Calculated properties

Ti2AlC MAX phase (P63/mmc), Zn substituting for Ti, 1 in 16 by DFT (PBEsol) -> electronic DOS in a window of about ±0.4 eV centered on the Fermi energy 0.472 states/eV per atom
SbNbSe4 (C2/m) by DFT (PBEsol) -> electronic DOS in a window of about ±0.4 eV centered on the Fermi energy 0.318 states/eV per atom
tetragonal Al$_{3}$Au$_{4}$La$_{2}$Si (P-4m2, tetragonal), neutral Si-on-Au antisite (site 1 of 3), 30-atom cell by r2SCAN+rVV10+SOC -> electronic DOS in a window of about ±0.4 eV centered on the Fermi energy 0.399 states/eV per atom
rhombohedral Nb$_{3}$N$_{2}$ (R-3c, rhombohedral) by DFT (PBEsol) -> electronic DOS in a window of about ±0.4 eV centered on the Fermi energy 0.448 states/eV per atom